Simulation summary

With r²SCAN, we obtain for the (100) face of SrCuCo2F8 in Cmmm (film 10.2 angstroms in thickness) a surface energy of 0.54 J/m².
Calculations on the (100) face of NbAsO5 in P4/n (film 9.9 angstroms in thickness) with HSE yield a surface energy of 1.16 J/m².
With PET-OMat-S (machine-learned potential), we obtain for the (10-10) face of Rb2NaRhCl6 in P-3m1 (film 18.0 angstroms in thickness) a surface energy of 0.08 J/m².
Calculations on the (110) surface of Nb2IrPd in P4/mmm (4.0 Å film) with PET-MAD-S 1.6 (machine-learned potential) yield a surface energy of 2.49 J/m².
Calculations on the (010) face of laurionite-type BaHOCl (film 11.9 angstroms in thickness) with vdW-DF-cx (remark: doubtful: it includes the strain energy of another functional's geometry) yield a surface energy of 0.46 J/m².
With r²SCAN+SOC, we obtain for the (10-10) face of Cs2SnCl6 in P-3m1 (film 6.2 angstroms in thickness) a surface energy of 0.13 J/m².
With HSE, we obtain for the (11-20) face of Mo4InGeC2 in P-6m2 (film 4.7 angstroms in thickness) (remark: doubtful: it includes the strain energy of another functional's geometry) a surface energy of 2.12 J/m².
With AM05, we obtain for the (10-10) surface of TaWCo4 in P-3m1 (4.0 Å film) (remark: doubtful: it includes the strain energy of another functional's geometry) a surface energy of 3.52 J/m².
With DFT-LDA, we obtain for the (100) face of K3H2F in Immm (film 5.8 angstroms in thickness) (remark: doubtful: it includes the strain energy of another functional's geometry) a surface energy of 0.49 J/m².
Calculations on the (10-10) surface of Ga3Bi in P63/mmc (11.4 Å film) with r²SCAN (remark: doubtful: it includes the strain energy of another functional's geometry) yield a surface energy of 0.23 J/m².
Calculations on the (110) face of HgTl in Pm-3m (film 10.6 angstroms in thickness) with optB86b-vdW (remark: doubtful: it includes the strain energy of another functional's geometry) yield a surface energy of 0.40 J/m².
With r²SCAN, we obtain for the (001) surface of RhCo3Ni2Al6 in C2/m (12.2 Å film) (remark: doubtful) a surface energy of 2.08 J/m².
With r²SCAN, we obtain for the (100) face of Mg2InBi in Pmmn (film 8.0 angstroms in thickness) a surface energy of 0.29 J/m².
With vdW-DF3-opt1, we obtain for the (001) face of KMnO4 in Pnma (film 11.1 angstroms in thickness) (remark: doubtful: it includes the strain energy of another functional's geometry) a surface energy of 0.24 J/m².
With EAM (force field), we obtain for the (110) face of Ta5W4Cu in P4/mmm (film 6.8 angstroms in thickness) a surface energy of 2.18 J/m².
With SevenNet-0 (machine-learned potential), we obtain for the (100) face of HoNi2B2C in I4/mmm (film 5.2 angstroms in thickness) a surface energy of 1.68 J/m².